When the recoil ejection of AsS from the surface of GaAs(100)-(2×2), ending in As-S pairs (kick along the outward normal to the group AsS as a whole with ligands that it shared with its neighbours, which has 2 As-Ga and 2 S-Ga bonds to the surface and whose As is outermost, 1.28 nm² cell at 0 K, one trajectory after a recoil of 7.787 eV) is calculated with r2SCAN molecular dynamics, the peak restoring force F_max on AsS is 4.52 eV/Å, the outward z-displacement of AsS at the point of maximum force is 0.900 Å, the polar emission angle of AsS on clearing the surface is 8 deg, the E_trans,∥(AsS) on clearing the surface is 0.01 eV, the KE_rot + KE_vib of AsS as it clears the surface is 0.01 eV and the kinetic energy of the substrate when the AsS group clears the surface is 1.14 eV.